Computed values

GAM gives Pd substituting for Pt in Sr5PtAg2 in P-1 (1 in 4) (remark: doubtful: it includes the strain energy of another functional's geometry) a substitutional energy of 0.6 eV. HSE06 hybrid DFT gives Mg4BeZnS4Se2 in Amm2 (remark: doubtful) a directional harmonic mean hole mass ⟨1/mh*⟩⁻¹ of 0.551 m0. PET-MAD-S 1.6 (machine-learned potential) gives Pt substituting for Ge in Cr3Ge in Pm-3n (1 in 8) a substitutional energy of 0.1 eV. r2SCAN+SOC gives the (101) facet of Ta5Mo2 in I4/mmm (film 9.6 angstroms in thickness) (remark: doubtful: it includes the strain energy of another functional's geometry) a surface energy σ of 3.1 J/m^2. DFT (PBEsol) gives NaMg2AlSe3S in Cm an aggregate shear-wave velocity VS of 1.976 km/s and a Debye temperature from elastic constants of 226.2 K. HSE06 hybrid DFT predicts that ordered NaSe0.25S0.75 in P3m1 has a conduction-band effective mass of 0.49 m0. HSE06 hybrid DFT predicts that Ti-site Pb in MAX-phase Ti2GaC (substituted fraction x = 1/16) has a substitutional energy of 5.4 eV. WC gives the (110) facet of SrCaSn in F-43m (film 16.3 angstroms in thickness) a conduction band minimum below the vacuum level of 2.8 eV.